SnNbS2Se2 (space group P-3m1), (0001) plane strained biaxially by +1.2% by HSE06+D3(BJ) → average volume per atom 21.2 A^3/atom
MgCdO2 (space group I-42d) by LDA → average volume per atom 13.3 A^3/atom
Pd3Mo (space group P6_3/mmc) by PET-OMat-S (machine-learned potential) → bulk modulus 212 GPa
Zn2OCl2 (space group P-3m1) by rVV10 (remark: doubtful) → directionally averaged hole effective mass (harmonic mean) 1.067 m₀
FeGe2 (space group I4/mcm), at 3 GPa by r²SCAN → volume strain ε_V -3.015 %
Eu2SeTe (space group Pmmn) by PBEsol → spin polarization near the Fermi level 95.29 %, G_VRH 30.49 GPa, E_Hill 74.41 GPa, largest local spin magnetic moment μ_spin 6.815 Bohr magnetons, polycrystalline Poisson's ratio ν (Hill average) 0.220, polycrystalline longitudinal sound velocity 3.444 km/s
NbTi3N4 (space group Pmm2) by SevenNet-0 (machine-learned potential) → formation energy -1.42 eV atom⁻¹
AgNiO2 (silver nickelate) (space group C2/m) by r²SCAN → computed energy gap 0.00 eV